{"formula": "Ru2Br3I3", "sg": "Amm2", "case": "Cl substituting for I (site 2 of 2), 1 in 12", "xc": "rev-vdW-DF2", "remark": "doubtful: it includes the strain energy of another functional's geometry", "energy of substitution [eV]": -0.44}
{"formula": "Sr2LaIn", "sg": "#225", "xc": "PET-MAD-S 1.6 (machine-learned potential)", "cell volume per atom [Å3/atom]": 36.2}
{"formula": "BaClBr", "sg": "#129", "case": "(100)-oriented surface, 4.9-Å-thick slab", "xc": "PBE0@PBE", "calculated E_gap [eV]": 7.12}
{"formula": "CoFe", "sg": "#11", "case": "(010)-oriented surface, 16.0-Å-thick slab", "xc": "DFT (PBE)", "calculated E_gap [eV]": 0.00, "experiment": "bulk CoFe (phase not stated): band gap = 0 eV (metallic, no gap)"}